DFT results

At the PBE with spin-orbit coupling level, BiF3Hg [R3m, no. 160] shows a PBE spin splitting at the valence band maximum of 2 meV, a VBM Rashba coupling constant α at the GGA-PBE level of 0.05 eV Å, a conduction-band-edge spin splitting Δc (PBE) of 638 meV, a PBE Rashba coefficient αR at the CBM of 2.34 eV Å and a uniaxial fraction of the spin texture at the conduction band minimum in PBE of 50 %.